* Na2Ga2S3Se (P3m1), at 3 gigapascals: rev-vdW-DF2 electronic density of states near the Fermi level (within about 0.2 eV) 0.505 states/eV per atom